First-principles data

RPBE on rescaled rev-vdW-DF2 geometries gives interstitial N in the subsurface of Ni/Si-terminated NiSi(010) (axis convention b < a < c, θ(N) = 1.7 nm⁻², preferred site 0–2.15 Å deep) (remark: the same calculation in rev-vdW-DF2 missed its lab check on pure metals; a host atom moved far off its site; metastable, as a structure with a displaced host atom lies lower) an absorption energy (N taken from gaseous NH3 minus 3/2 H2, negative if exothermic) of 2.29 eV and an energy relative to N on the surface of 2.07 eV.
HSE06 + one-dimensional multiphonon theory gives the (In$_{Ge}$ + Ga$_{Ge}$) complex in germanium (overall spin moment 1 μB when the defect charge is -1, 0 μB when it is -2) (remark: the pair isn't bound at some charges; from an extrapolated curve; other routes probably dominate; such values missed their lab check badly, and real capture can be far faster) a direct multiphonon capture cross-section at 300 K (hole capture at charge -2) of 2.8e-15 cm², a direct multiphonon capture cross-section at 150 K (hole capture at charge -2) of 3.5e-16 cm², a direct multiphonon capture cross-section at 450 K (hole capture at charge -2) of 8.5e-15 cm², a direct multiphonon capture coefficient at 300 K (hole capture at charge -2) of 5.3e-08 cm³/s and an activation energy of the capture cross-section near 300 K (hole capture at charge -2) of 0.08 eV.
r2SCAN with semicore states gives a Zn atom (bonded to 4 O at 1.94 to 2.24 Å) in In-Ga-Zn oxide (amorphous, 3:2:1 metal atomic ratio) (defect-free, melt-quenched sample 4) (remark: such values missed their lab check; a learned potential made the glass) a quadrupole coupling C_Q of ⁶⁷Zn of 18.3 MHz.
DD-PBE0 on HSE06 geometries gives the (N$_{O}$ + Al$_{In}$) complex in bixbyite diindium trioxide (charge 0, spin 1/2, on the In site with 6 O at a mean 2.18 Å, about C1 symmetry, nucleus: N with 1 Al at 2.01 Å and 3 In at 2.16 to 2.47 Å, part of the defect and with the most spin) an isotropic ¹⁴N hyperfine coupling a of 21.8 MHz, an axial ¹⁴N hyperfine coupling b (A∥ = a + 2b) of 36.1 MHz, a quadrupole coupling eQVzz/h of ¹⁴N of 5.47 MHz and a net spin on the atom (in its Voronoi cell) of 0.823 electrons.
B3LYP-D4/C-PCM predicts that the cleavage of the In–N bond by aqueous OH⁻ in the InCl$_{2}$(H$_{2}$O)-NHIn(OH)$_{2}$(H$_{2}$O) cluster model of InN (1 M etchant, +3 explicit H2O, hydrolytic cleavage) (remark: this method missed its lab check; the metal has fewer neighbors than in many solids, so may react far more easily than its film; the metal may hold too few waters; ωB97M-V's barriers on metals are below measured ones; forms with a further bridge, which can be much lower, were left out) has a Gibbs energy rise at 25 °C (between the two points that set ωB97M-V's barrier) of 57.0 kJ/mol.
HSE06 on r2SCAN geometries predicts that a Zn atom (neighbours O at 1.95, 1.99 and 2.01 Å; H at 1.74 Å; nearest metal Zn at 2.89 Å; 1.74 Å from the defect) at an O vacancy holding one H (charge 0; as H on metal; the missing O was bonded to 1 Ga and 2 Zn; nearest metals Ga at 1.6 Å, Zn at 1.9 Å, Zn at 1.9 Å, Zn at 2.9 Å and Ga at 3.2 Å) in amorphous gallium zinc oxide with an atomic Ga:Zn ratio of 1:5 (remark: not checked against measurements; a learned potential made the glass; it may ionize in a larger cell; the isotropic part lacks core polarization; this form is never the stable one in HSE06) has an isotropic ⁶⁷Zn hyperfine coupling of -18.1 MHz, a principal ⁶⁷Zn hyperfine value (smallest in size) of -13.3 MHz, a principal ⁶⁷Zn hyperfine value (middle in size) of -19.2 MHz and a principal ⁶⁷Zn hyperfine value (largest in size) of -22.0 MHz.
harmonic transition-state theory on optB88-vdW//rev-vdW-DF2 gives the elementary step (CH$_{3}$)$_{3}$CNH$_{2}$* → CH$_{3}$C(CH$_{2}$)(CH$_{3}$)NH$_{2}$* + H* on O-covered Mo(110) with 10.7 preadsorbed O atoms per nm² (slab cell with a surface area of 1.12 nm²) (remark: the same calculation in rev-vdW-DF2 missed its lab check on clean surfaces' barriers; the layer has a lower arrangement that the search missed; the layer rearranges into a higher form than its reference, and a lower one may exist; may be too fast, as any rise to the separated fragments isn't counted) a log10 of the forward rate constant in s⁻¹ (200 °C) of 1.8, a log10 of the forward rate constant in s⁻¹ (300 °C) of 3.6 and a log10 of the forward rate constant in s⁻¹ (400 °C) of 4.9.
PBEsol on HSE06 geometries predicts that Co$_{B}$ in zinc-blende boron nitride (charge +1, spin 1/2, about Cs symmetry, nucleus: Co with 4 N at 1.74 to 1.75 Å, part of the defect and with the most spin) (remark: not checked against measurements) has a quadrupole coupling eQVzz/h of ⁵⁹Co of -108 MHz.